{"formula": "Cl₂Ni₂O₃Te", "sg": "P2₁/m", "xc": "Boltzmann equation in r2SCAN+U+rVV10", "remark": "without scattering by spins", "minimum over directions of the lattice thermal conductivity κl at 300 K from Boltzmann transport using r2SCAN with a Hubbard U correction [W m-1 K-1]": 1.86, "ratio of κph along the most conductive direction to that along the least conductive (300 K, Boltzmann equation, r²SCAN+U)": 2.73, "average lattice thermal conductivity at 300 K (dispersion-corrected r2SCAN+U) [W m-1 K-1]": 3.85}